Calculated properties

We ran r2SCAN+rVV10 on SrWO₄ in I4₁/amd and found that its density ρ is 5.56 g/cm³, its formation energy with respect to competing phases is 67 meV atom⁻¹ and its cohesive energy per atom is 6.45 eV atom⁻¹. Measurements on SrWO4 (tetragonal, I41/a) find a density of 6.372 g/cm³ (X-ray).

We ran r²SCAN on HfTa₃Fe₅Sb₄ in R3m and found that its density ρ is 11.35 g/cm³, its formation energy with respect to competing phases is 120 meV atom⁻¹, its cohesive energy per atom is 5.01 eV atom⁻¹ and its D(E_F) is 0.44 per eV per atom.

We ran r2SCAN+U on ZnNi4O5 in C2/m and found that its density ρ is 6.81 g/cm³ and its formation energy with respect to competing phases is 25 meV atom⁻¹.

When K₂SiS₄ in P1̄ is calculated with r²SCAN, the density ρ is 1.88 g/cm³, the formation energy with respect to competing phases is 31 meV atom⁻¹ and the cohesive energy per atom is 3.69 eV atom⁻¹.

When Hf2BiS in P63/mmc is calculated with r²SCAN, the density ρ is 11.88 g/cm³, the formation energy with respect to competing phases is 141 meV atom⁻¹, the cohesive energy per atom is 5.32 eV atom⁻¹ and the D(E_F) is 0.41 per eV per atom.

When Be2Si in Fm-3m is calculated with r²SCAN, the density ρ is 2.08 g/cm³, the formation energy with respect to competing phases is 251 meV atom⁻¹, the cohesive energy per atom is 3.84 eV atom⁻¹ and the D(E_F) is 0.12 per eV per atom.

We ran r²SCAN on InNb₆S₈ in P6̄ and found that its density ρ is 5.60 g/cm³, its formation energy with respect to competing phases is 0 meV atom⁻¹, its cohesive energy per atom is 5.51 eV atom⁻¹ and its D(E_F) is 0.20 per eV per atom.

We ran r2SCAN+rVV10 on LiVO₃ in R3̄ and found that its density ρ is 3.69 g/cm³, its formation energy with respect to competing phases is -11 meV atom⁻¹ and its cohesive energy per atom is 5.58 eV atom⁻¹. Experiment gives LiVO3 (monoclinic, C2/c) a density of 3.0005 g/cm³.